{"formula": "SrUO4", "sg": "R-3m", "xc": "DFT (PBEsol)", "remark": "doubtful", "average electron effective mass [m_e]": 4.43}
{"formula": "Ag2GeS2Se", "sg": "Cmc21", "xc": "N12", "average electron effective mass [m_e]": 0.13}
{"formula": "AsBeMgP3Si2", "sg": "P1", "xc": "DFT (PBEsol)", "average electron effective mass [m_e]": 0.42}
{"formula": "CaZnAs", "sg": "C2/m", "xc": "r²SCAN+rVV10", "average electron effective mass [m_e]": 0.39}
{"formula": "Ga2Al3PSb2As2", "sg": "C2", "xc": "TASK", "average electron effective mass [m_e]": 0.21}
{"formula": "AlCuGaLiSe4", "sg": "I-4", "xc": "SCAN+rVV10", "average electron effective mass [m_e]": 0.19}
{"formula": "Cs2YbBrCl3", "sg": "Immm", "xc": "DFT (r2SCAN)", "average electron effective mass [m_e]": 0.42}
{"formula": "rubidium hexaiodostannate(IV) (Rb2SnI6)", "sg": "P21/c", "xc": "PBEsol+D3(BJ)", "remark": "doubtful: it relaxed to a cell whose proportions differ from the given one's by over 8%", "average electron effective mass [m_e]": 0.22}